Calculated properties

- intermediate in the aqueous cleavage of the Si-O bond of Si(CH3)(OH)2-OSiH3 (a cluster model of a low-k organosilicate) by H3PO4, 1 further explicit water, etchant at 1 mol/L, associative path; at this point: adduct: B3LYP-D4/C-PCM length of the Si–O bond to the leaving group 2.081 Å